Task: estimate the r2SCAN result for SnPtS4 in C2/m, No. 12.
Answer: conduction-band effective mass 0.45 m0

Task: estimate the rev-vdW-DF2 result for Sb2I2F11 in C2, No. 5.
Answer: electronic density of states near the Fermi level (within about 0.4 eV) 0.185 states/eV per atom

Task: estimate the MACE-MPA-0 (machine-learned potential) result for ordered Hf0.5Ti0.5NiSi2 in Pm, No. 6 (uniaxially strained by -2% along [100]).
Answer: V/N 14.2 Å^3/atom

Task: estimate the PBEsol result for InPb in Pm-3m, No. 221.
Answer: V/N 27.9 Å^3/atom